PET-OMat-S (machine-learned potential) predicts that AlLa3Zn2 (space group P4/mmm) (remark: without LO-TO splitting) has a highest zone-center phonon frequency of 202 cm⁻¹.

HISS predicts that As2GaIn2Sb (space group Pmm2) has a calculated widest gap near the Fermi level of 0.598 eV and a calculated gap between filled and empty levels of 0.598 eV.

PBEsol gives a (110) slab of CLa5S4 (space group I4/m) (6.4 Å film) a density of states within about 0.2 eV of the Fermi level of 0.506 states/eV per atom.

PBEsol predicts that the neutral point defect V_{Zn} in CdSTe2Zn2 (space group C222) (24-atom cell) has a density of states within about 0.4 eV of the Fermi level of 0.366 states/eV per atom.

r2SCAN+SOC gives the (100) surface of SrScPt2Zn (space group I-4m2) (8.3 Å film) (remark: doubtful: it includes the strain energy of another functional's geometry) a surface energy of 1.1 J/m².

PBEsol predicts that a film, in (101) orientation, of Ga2Ni2Sr (about 12 Å thick (on the ordered crystal's own axes), with In for the outermost Ga) has a work function of 4.0 eV.

HSE06 gives the neutral point defect V_{S} (site 3 of 5) in Mg2S5SeZn4 (space group Cm) (36-atom cell) a calculated widest gap near the Fermi level of 3.065 eV and a calculated gap between filled and empty levels of 3.065 eV.

r2SCAN+rVV10 gives a (110) slab of La5NS4 (space group I4/mmm) (8.6 Å film) a density of states within about 0.2 eV of the Fermi level of 0.343 states/eV per atom.

r2SCAN predicts that the point defect Sn_{Zn} in AlFe2Zn (space group I4/mmm) (1 in 9) (remark: doubtful: it includes the strain energy of another functional's geometry) has a substitution energy of 1.3 eV.

r2SCAN gives the point defect Si_{C} in C2PSeTi4 (space group P-6m2) (1 in 8) a lattice constant a of 3.279 Å, a lattice constant c of 11.56 Å, a mean distance from the doped site to its 6 nearest neighbours of 2.377 Å and a change in volume per atom of 3.480 %.

rev-vdW-DF2 gives a 2D form of S4SnW (space group C2/m) (4 layers) (remark: doubtful) a cleavage energy of 0.3 J/m².

HSE06 gives a (110) slab of Ge4Hf4Ni (space group C2/m) (6.9 Å film) a calculated band gap of 0.0 eV.

r2SCAN predicts that the (10-10) surface of Ti6In2O (space group P-3m1) (20.3 Å film) has a calculated band gap of 0.0 eV.

HSE06 gives the neutral point defect Se_{S} (site 2 of 2) in Pb4S3Se (space group Cmmm) (32-atom cell, from the pure elements) (remark: doubtful: it includes the strain energy of another functional's geometry) a formation energy of -0.1 eV.

PBEsol predicts that ReCr5 (space group P-1) has an elastic Debye temperature of 532.9 K.

r2SCAN+D3(BJ) gives Al5InSe3Te3 (space group Cm) a formation energy of -0.6 eV per atom.